{"compound": "PbLuH", "space_group": "P-6m2", "method": "r2SCAN meta-GGA", "field gradient Vzz (Lu) [×10²¹ V/m²]": 16.5, "field gradient's asymmetry (Lu)": 0.00, "quadrupole coupling size (Lu) [MHz]": 1391, "highest NQR line (Lu) [MHz]": 298, "field gradient Vzz (Pb) [×10²¹ V/m²]": -72.6, "field gradient's asymmetry (Pb)": 0.00}
{"compound": "CoCuAs2O7", "space_group": "P1", "method": "r²SCAN+U shifted to the HSE06 gap", "calculated onset above band gap [eV]": 0.07, "onset of direct absorption at 10 per μm [eV]": 3.11, "direct absorption at 589 nm [per μm]": 0.00, "efficiency of an ideal solar cell 0.5 μm thick by direct absorption [%]": 7.6}
{"compound": "PtGeSe3", "space_group": "C2/m", "method": "r²SCAN+rVV10", "distance to the next valence band [eV]": 0.54}
{"compound": "Ag2RuLa3", "space_group": "Immm", "method": "r2SCAN meta-GGA", "interband ε2 (3 eV)": 14, "interband ε2 (5 eV)": 4.1}
{"compound": "In2Sc2Ca", "space_group": "P4/mbm", "method": "r2SCAN meta-GGA", "states at the Fermi level [per eV per atom]": 0.54}
{"compound": "AgCo3Ti8", "space_group": "P4/mmm", "method": "r2SCAN meta-GGA", "bulk modulus [GPa]": 133}
{"compound": "MgAg6Zn5", "space_group": "Cmmm", "method": "r2SCAN meta-GGA", "reflectance (450 nm) [%]": 59, "reflectance (550 nm) [%]": 56, "reflectance (633 nm) [%]": 84, "reflectance (650 nm) [%]": 88}
{"compound": "La2SrF8", "space_group": "Cm", "method": "r2SCAN meta-GGA", "hole mass (at 9° from a) [m_e]": 1.2, "hole mass (at 9° from the normal to the ab plane) [m_e]": 5.9}